{"formula": "Li2Hg3PbBi4", "sg": "P4/mmm", "xc": "r2SCAN, for the best-conducting or the mean polarisation", "energy of the lowest plasmon for the best-conducting or the mean polarisation [eV]": 11.94}
{"formula": "MoPtGe", "sg": "Pnma", "xc": "r2SCAN, for the best-conducting or the mean polarisation", "energy of the lowest plasmon for the best-conducting or the mean polarisation [eV]": 22.72}
{"formula": "NaSrBiI2", "sg": "P4/nmm", "xc": "r2SCAN, for the best-conducting or the mean polarisation", "energy of the lowest plasmon for the best-conducting or the mean polarisation [eV]": 2.22}
{"formula": "Ta2MoS6", "sg": "P3m1", "xc": "r2SCAN, for the best-conducting or the mean polarisation", "energy of the lowest plasmon for the best-conducting or the mean polarisation [eV]": 22.23}
{"formula": "β-LiAl", "xc": "r2SCAN, for the best-conducting or the mean polarisation", "remark": "above a zero of ε1 at 0.52 eV that is too damped to count", "energy of the lowest plasmon for the best-conducting or the mean polarisation [eV]": 13.58}
{"formula": "Y2Zn17", "sg": "R-3m", "xc": "r2SCAN, for the best-conducting or the mean polarisation", "remark": "above a zero of ε1 at 1.45 eV that is too damped to count", "energy of the lowest plasmon for the best-conducting or the mean polarisation [eV]": 12.74}
{"formula": "half-Heusler ZrPdBi", "xc": "r2SCAN, for the best-conducting or the mean polarisation", "energy of the lowest plasmon for the best-conducting or the mean polarisation [eV]": 13.08}
{"formula": "KCaRh4As4", "sg": "Cmmm", "xc": "r2SCAN, for the best-conducting or the mean polarisation", "remark": "above a zero of ε1 at 1.23 eV that is too damped to count", "energy of the lowest plasmon for the best-conducting or the mean polarisation [eV]": 15.23}
{"formula": "KZr2Te3", "sg": "P-6m2", "xc": "r2SCAN+rVV10, for the best-conducting or the mean polarisation", "energy of the lowest plasmon for the best-conducting or the mean polarisation [eV]": 15.32}
{"formula": "LiPbSb2", "sg": "P4/mmm", "xc": "r2SCAN+rVV10, for the best-conducting or the mean polarisation", "energy of the lowest plasmon for the best-conducting or the mean polarisation [eV]": 4.67}
{"formula": "BaInSn4", "sg": "P6/mmm", "xc": "r2SCAN, for the best-conducting or the mean polarisation", "energy of the lowest plasmon for the best-conducting or the mean polarisation [eV]": 11.79}
{"formula": "CaIn2Te3", "sg": "Immm", "xc": "r2SCAN+rVV10, for the best-conducting or the mean polarisation", "energy of the lowest plasmon for the best-conducting or the mean polarisation [eV]": 1.42}
{"formula": "NbPSe", "sg": "Immm", "xc": "r2SCAN+rVV10, for the best-conducting or the mean polarisation", "remark": "above a zero of ε1 at 0.71 eV that is too damped to count", "energy of the lowest plasmon for the best-conducting or the mean polarisation [eV]": 20.93}
{"formula": "Ca2PdIn", "sg": "Fm-3m", "case": "wavelength: 633, thickness: 10", "xc": "PBE, for the best-conducting or the mean polarisation", "energy of the lowest plasmon for the best-conducting or the mean polarisation [eV]": 9.90}
{"formula": "LiAcSb2S", "sg": "P4/nmm", "xc": "r2SCAN+rVV10, for the best-conducting or the mean polarisation", "energy of the lowest plasmon for the best-conducting or the mean polarisation [eV]": 12.91}
{"formula": "Na3TiPt2", "sg": "P4/mmm", "xc": "r2SCAN, for the best-conducting or the mean polarisation", "energy of the lowest plasmon for the best-conducting or the mean polarisation [eV]": 9.51}
{"formula": "Ca3Tl5Sb", "sg": "P63/mcm", "xc": "r2SCAN, for the best-conducting or the mean polarisation", "energy of the lowest plasmon for the best-conducting or the mean polarisation [eV]": 10.93}
{"formula": "V3Si2", "sg": "P4/mbm", "case": "wavelength: 633, thickness: 10", "xc": "PBEsol, for the best-conducting or the mean polarisation", "remark": "above a zero of ε1 at 0.90 eV that is too damped to count", "energy of the lowest plasmon for the best-conducting or the mean polarisation [eV]": 20.58}
{"formula": "BaGe2F", "sg": "P4/nmm", "case": "wavelength: 633, thickness: 10", "xc": "PBEsol, for the best-conducting or the mean polarisation", "energy of the lowest plasmon for the best-conducting or the mean polarisation [eV]": 8.91, "photon energy at which transitions between bands give an ε2 of 1 for the best-conducting or the mean polarisation [eV]": 0.43}
{"formula": "Ba2ZnH2", "sg": "I4/mmm", "xc": "r2SCAN+rVV10, for the best-conducting or the mean polarisation", "energy of the lowest plasmon for the best-conducting or the mean polarisation [eV]": 2.10}
{"formula": "Pd3ZnIn2", "sg": "P-3m1", "xc": "r2SCAN, for the best-conducting or the mean polarisation", "remark": "above a zero of ε1 at 2.44 eV that is too damped to count", "energy of the lowest plasmon for the best-conducting or the mean polarisation [eV]": 12.08}
{"formula": "HfCu2Si2", "sg": "I4/mmm", "case": "wavelength: 633, thickness: 10", "xc": "PBEsol, for the best-conducting or the mean polarisation", "remark": "above a zero of ε1 at 0.87 eV that is too damped to count", "energy of the lowest plasmon for the best-conducting or the mean polarisation [eV]": 18.53}
{"formula": "CsNb3S6", "sg": "P-62m", "xc": "r2SCAN, for the best-conducting or the mean polarisation", "energy of the lowest plasmon for the best-conducting or the mean polarisation [eV]": 0.93}
{"formula": "LiPd", "sg": "P-6m2", "case": "wavelength: 633, thickness: 10", "xc": "r2SCAN, for the best-conducting or the mean polarisation", "energy of the lowest plasmon for the best-conducting or the mean polarisation [eV]": 7.57}
{"formula": "Li16In2S7", "sg": "I4/mmm", "case": "wavelength: 633, thickness: 10", "xc": "r2SCAN, for the best-conducting or the mean polarisation", "energy of the lowest plasmon for the best-conducting or the mean polarisation [eV]": 1.30}
{"formula": "Li18Cu12P13", "sg": "R3", "case": "wavelength: 633, thickness: 10", "xc": "r2SCAN, for the best-conducting or the mean polarisation", "energy of the lowest plasmon for the best-conducting or the mean polarisation [eV]": 2.15}
{"formula": "LiCaAl", "sg": "Imma", "xc": "r2SCAN, for the best-conducting or the mean polarisation", "energy of the lowest plasmon for the best-conducting or the mean polarisation [eV]": 11.01}
{"formula": "InNbS2", "sg": "P-6m2", "xc": "r2SCAN+rVV10, for the best-conducting or the mean polarisation", "energy of the lowest plasmon for the best-conducting or the mean polarisation [eV]": 19.69}
{"formula": "SrSi2", "sg": "P6/mmm", "xc": "r2SCAN, for the best-conducting or the mean polarisation", "energy of the lowest plasmon for the best-conducting or the mean polarisation [eV]": 2.52}
{"formula": "CaPdZn", "sg": "Pnma", "xc": "r2SCAN, for the best-conducting or the mean polarisation", "energy of the lowest plasmon for the best-conducting or the mean polarisation [eV]": 6.81}
{"formula": "ordered Ta0.5Nb0.5NCl", "sg": "Pmmn", "xc": "r2SCAN+rVV10, for the best-conducting or the mean polarisation", "energy of the lowest plasmon for the best-conducting or the mean polarisation [eV]": 2.81}
{"formula": "CaCu2Si2", "sg": "I4/mmm", "xc": "r2SCAN, for the best-conducting or the mean polarisation", "energy of the lowest plasmon for the best-conducting or the mean polarisation [eV]": 15.09}